First-principles data

Within HSE06, ordered Rb<sub>0.5</sub>K<sub>1.5</sub>AuAs (space group Pm) is found to have a calculated min. direct gap of 1.55 eV, a calculated E<sub>g</sub> (with SOC) of 1.46 eV and a calculated min. direct gap (incl. SOC) of 1.46 eV. Within HSE06, Cs3UCl7 (space group Cm) is found to have a calculated min. direct gap of 3.23 eV. Within HSE06, BiTe<sub>2</sub>Br<sub>4</sub> (space group P-1) is found to have a calculated min. direct gap of 1.42 eV, a calculated E<sub>g</sub> (with SOC) of 1.42 eV and a calculated min. direct gap (incl. SOC) of 1.44 eV. TlSrSBr (space group R3m) was studied in r2SCAN+rVV10, where its calculated min. direct gap equals 3.04 eV and its calculated E<sub>g</sub> (with SOC) equals 2.78 eV.